DFT results

The (111) face of Ti$_{2}$BC in Cmcm, No. 63 was studied in r2SCAN, where its work function Φ equals 4.2 eV.

The (20$\bar{1}$) face of Ba$_{2}$CaGe$_{2}$N$_{2}$ in P2$_{1}$/m, No. 11 was studied in r2SCAN, where its work function Φ equals 2.6 eV.

Within r²SCAN+rVV10, the (101) surface of Sc3AuO in I4/mcm is found to have a work function Φ of 4.1 eV.

Within r2SCAN, the (20-21) surface of ThNbSi3 in P63/mmc is found to have a work function Φ of 3.8 eV.